First-principles data

Calculations on PdAu2Ga [Fmmm] with HISS yield a near-Fermi-level density of states (DOS, window half-width ≈ 0.4 eV) of 0.241 states/eV per atom.
Calculations on PdAuZn10 [C2/m] with PBEsol yield a near-Fermi-level density of states (DOS, window half-width ≈ 0.4 eV) of 0.225 states/eV per atom.
With LDA, we obtain for TaCo2Cu [Immm] a near-Fermi-level density of states (DOS, window half-width ≈ 0.4 eV) of 0.539 states/eV per atom.
With PBEsol, we obtain for W3Rh5 [Amm2] a near-Fermi-level density of states (DOS, window half-width ≈ 0.4 eV) of 0.750 states/eV per atom, a Hill shear modulus of 164.3 GPa, a Young's modulus (Voigt–Reuss–Hill average) of 420.4 GPa, an ω_max(Γ) of the simulation cell of 248.2 cm⁻¹, a Poisson's ratio νH in the Hill approximation of 0.280 and a vL (polycrystal) of 5.864 km s⁻¹.
With LDA, we obtain for TiCrRu6 [P4/mmm] a near-Fermi-level density of states (DOS, window half-width ≈ 0.4 eV) of 1.115 states/eV per atom.
With r2SCAN, we obtain for TiAuAl [Cmcm] a near-Fermi-level density of states (DOS, window half-width ≈ 0.4 eV) of 0.768 states/eV per atom.
Calculations on TiAlB4 [P6/mmm] (1 + 1 superlattice) with rSCAN yield a near-Fermi-level density of states (DOS, window half-width ≈ 0.4 eV) of 0.228 states/eV per atom.
With r2SCAN, we obtain for CsCl-type LaTl [Pm-3m] a near-Fermi-level density of states (DOS, window half-width ≈ 0.4 eV) of 0.767 states/eV per atom.
With PBEsol, we obtain for Cd4SeO3 [Cm] a near-Fermi-level density of states (DOS, window half-width ≈ 0.4 eV) of 0.122 states/eV per atom.
Calculations on Mo5Al [P2/m] with SCAN+rVV10 yield a near-Fermi-level density of states (DOS, window half-width ≈ 0.4 eV) of 0.807 states/eV per atom.
With r2SCAN, we obtain for Mg2RuGa3 [R-3m] a near-Fermi-level density of states (DOS, window half-width ≈ 0.4 eV) of 0.378 states/eV per atom.
Calculations on Sn7Ge4Si [P3m1] with HSE12s yield a near-Fermi-level density of states (DOS, window half-width ≈ 0.4 eV) of 0.067 states/eV per atom.
Calculations on ZrMo2N3 [R32] with SCAN+rVV10 yield a near-Fermi-level density of states (DOS, window half-width ≈ 0.4 eV) of 0.467 states/eV per atom.
Calculations on Ni4BiP3Te4 [P3m1] with r2SCAN+rVV10 yield a near-Fermi-level density of states (DOS, window half-width ≈ 0.4 eV) of 0.452 states/eV per atom, an ω_max(Γ) of the simulation cell of 300.5 cm⁻¹ and a mixing energy relative to NiPTe and NiBiTe in the P3m1 structure of 7.295 meV/atom.
Calculations on NbAu2 [P6/mmm] with BEEF-vdW yield a near-Fermi-level density of states (DOS, window half-width ≈ 0.4 eV) of 0.410 states/eV per atom.
With LDA, we obtain for Sn4Si5Ge [Imm2] a near-Fermi-level density of states (DOS, window half-width ≈ 0.4 eV) of 0.106 states/eV per atom.
With PBEsol, we obtain for RhAl5 [I4/mcm] a near-Fermi-level density of states (DOS, window half-width ≈ 0.4 eV) of 0.338 states/eV per atom.
Calculations on TaTiSi [I4/mmm] with HSE06 yield a near-Fermi-level density of states (DOS, window half-width ≈ 0.4 eV) of 0.433 states/eV per atom.
With HISS+SOC, we obtain for ZrGe2 [P21/m] a near-Fermi-level density of states (DOS, window half-width ≈ 0.4 eV) of 0.233 states/eV per atom.
Calculations on ordered Hf2Ge0.5Si0.5 [I422] with SG4 yield a near-Fermi-level density of states (DOS, window half-width ≈ 0.4 eV) of 0.474 states/eV per atom.
Calculations on CuPb2As3 [Cc] (+1.5% biaxial strain in the (010) plane) with HISS+SOC yield a near-Fermi-level density of states (DOS, window half-width ≈ 0.4 eV) of 0.109 states/eV per atom.
With PBEsol, we obtain for Ta2WAl9 [Fmmm] a near-Fermi-level density of states (DOS, window half-width ≈ 0.4 eV) of 0.328 states/eV per atom, a Hill shear modulus of 100.7 GPa, a Young's modulus (Voigt–Reuss–Hill average) of 244.8 GPa, a Poisson's ratio νH in the Hill approximation of 0.216, a vL (polycrystal) of 6.246 km s⁻¹ and a polycrystalline shear wave velocity of 3.761 km s⁻¹.
With PBEsol, we obtain for Ti2Ga3B [Imm2] a near-Fermi-level density of states (DOS, window half-width ≈ 0.4 eV) of 0.337 states/eV per atom and an ω_max(Γ) of the simulation cell of 603.3 cm⁻¹.
Calculations on rock-salt GaTe [Fm-3m] with HISS yield a near-Fermi-level density of states (DOS, window half-width ≈ 0.4 eV) of 0.369 states/eV per atom.
Calculations on La2Ir2Ni [C2/m] with PBEsol yield a near-Fermi-level density of states (DOS, window half-width ≈ 0.4 eV) of 0.666 states/eV per atom.
Calculations on Pr2Ti2O5S2 [I4/mmm] with PBEsol yield a near-Fermi-level density of states (DOS, window half-width ≈ 0.4 eV) of 1.173 states/eV per atom, a spin polarization near EF of 90.35 % and a maximum local spin moment of 1.814 Bohr magnetons.
With rev-vdW-DF2, we obtain for ScBi5Ga2O2 [I4/mmm] a near-Fermi-level density of states (DOS, window half-width ≈ 0.4 eV) of 0.551 states/eV per atom.
Calculations on La5YAu4Cd2 [I4mm] (on the lattice of La5YAu4Zn2) with r2SCAN+SOC yield a near-Fermi-level density of states (DOS, window half-width ≈ 0.4 eV) of 0.812 states/eV per atom.
Calculations on HfTa2Nb2 [P-1] with r2SCAN yield a near-Fermi-level density of states (DOS, window half-width ≈ 0.4 eV) of 1.274 states/eV per atom and an ω_max(Γ) of the simulation cell of 182.9 cm⁻¹.
Calculations on Ti4CuZn [P4/mmm] with HSE03 yield a near-Fermi-level density of states (DOS, window half-width ≈ 0.4 eV) of 0.599 states/eV per atom.
Calculations on δ-WN [P-6m2] with TPSS yield a near-Fermi-level density of states (DOS, window half-width ≈ 0.4 eV) of 0.529 states/eV per atom.
With LDA, we obtain for ordered Al0.25Ga0.75Te [Pm-3m] a near-Fermi-level density of states (DOS, window half-width ≈ 0.4 eV) of 0.371 states/eV per atom and an ω_max(Γ) of the simulation cell of 149.5 cm⁻¹.